formula & functional & shortest interfacial Cl–W bond, adsorbate Cl to surface W [Å] & shortest interfacial B–W bond, adsorbate B to surface W [Å] & r(Cl–B) within the adsorbate [Å] \\
\hline
BCl3 adsorbed on W(110) & rev-vdW-DF2 & 2.55 & 2.38 & 1.89 \\